Calculated properties

PET-OMAD-S (machine-learned potential) predicts that ε-FeSi (at 12 GPa) has a V/N of 10.1 Å^3/atom.